Computed values

* orthorhombic Al$_{2}$MnO$_{8}$W (010) surface in Cmmm, No. 65, 9.7-Å-thick slab: HISS net magnetic moment 0.25 μB/atom
* monoclinic Co$_{2}$La$_{2}$Mg$_{3}$ (100) surface in C2/m, No. 12, 5.0-Å-thick slab: DFT (PBEsol) net magnetic moment 0.00 μB/atom